Simulation summary

Q: What does rev-vdW-DF2 give for AlBr2Cl on the Al-terminated (110) surface of Al3Ti?
A: The shortest bond from adsorbate Al to surface Ti is 2.72 Å, the shortest bond from adsorbate Al to surface Al is 2.92 Å, the shortest bond from adsorbate Br to surface Al is 2.54 Å, the shortest bond from adsorbate Cl to surface Al is 2.36 Å, the longest Al-Br bond length within the adsorbate is 2.55 Å and the Al-Cl bond length within the adsorbate is 2.38 Å.